First-principles data

r²SCAN+rVV10 predicts that the reaction O-H* + HfCpCl3 → O-Hf(C5H5)Cl2* + HCl (HfCpCl3 = trichloro(cyclopentadienyl)hafnium) at a full inhibitor layer of (dimethylamino)trimethylsilane (bound by SiMe3(NMe2) + H* → SiC3H9* + C2H7N; 2.8 per nm²) on a-SiO2 (4.1 OH/nm²) (1.45 nm² cell) (remark: one patch of a glass that a learned potential made; the slab has a lower form) has a Bader charge of the reacting O atom at the transition state of -1.48 e, a Bader charge of the reacting H atom at the transition state of 0.51 e, a Bader charge of the reacting Hf atom at the transition state of 2.39 e and a Bader charge of the reacting Cl atom at the transition state of -0.58 e.